Task: estimate the r²SCAN result for AlRh₅Sc₂B₂ (P4/mbm, tetragonal).
Answer: crystallographic density D_x 8.29 g/cc, ΔE vs. competing phases -85 meV per atom, cohesive energy of the solid 6.14 eV/atom and total DOS at the Fermi energy 0.25 per eV per atom